Calculated properties

Al1 Ga1 In3 N2 Sb3 (Cm, monoclinic), (010) surface, 8.0 Å thick film
functional: r2SCAN
conduction band minimum below the vacuum level: 4.2 eV